At the r²SCAN+rVV10 shifted to the HSE06 gap level, Na2BaBiH (space group #123) shows a computed onset above band gap of 0.95 eV, an onset of direct absorption at 10 per μm of 1.53 eV, a direct absorption at 589 nm of 17 per μm and an efficiency of an ideal solar cell 0.5 μm thick by direct absorption of 1.0 %.
According to DFT (r2SCAN), BaPtTaO6 (space group P312) has a bulk over shear modulus of 3.15, a longitudinal sound speed of 4.32 km/s, a transverse sound speed of 2.04 km/s, a mean sound speed of 2.30 km/s, a Debye temperature of 273 K and a minimum lattice thermal conductivity of 0.75 W/(m K).